Computed values

ordered Cd₀.₈Hg₀.₂S₀.₂Te₀.₈ (112̄0) surface [R3m], 6.8 Å film; HSE; ionization potential 5.74 eV
SrThBr6 [Pmma], sheet, 2 layers; HISS; ionization potential 7.89 eV
ZnAlPS (112̄0) surface [R3m], 9.6 Å film; r2SCAN+D3(BJ)-ATM; ionization potential 6.07 eV
MgCu₂SiS₂Se₂ (110) surface [Fmm2], 8.3 Å film; N12-SX; ionization potential 5.89 eV
Cs₃K₂AuAs₂ (112̄0) surface [R3̄m], 14.9 Å film; GGA-PBEsol; ionization potential 2.26 eV
BaZn₂Sb₂ (112̄0) surface [P3̄m1], 9.1 Å film; r²SCAN; ionization potential 3.66 eV
ordered Cd₀.₅Hg₀.₅O (112̄0) surface [R3̄m], 3.5 Å film; HSE; ionization potential 6.67 eV
SiO₂ (001) surface [P2₁/c], 12.3 Å film; r2SCAN+D3(BJ)-ATM; ionization potential 8.63 eV [observed: SiO2 (amorphous): ionisation energy 9.4 eV]